DFT results

Within r²SCAN+rVV10, BrClErH [P-3m1] is found to have an electron mass (in the ab plane) of 1.4 m_e and an electron mass (along c) of 1.3 m_e. Within r²SCAN, AuPSe₂Y₄ [P2/m] is found to have a resistivity times mean free path along worst axis of 32.4 ×10⁻¹⁶ Ω m².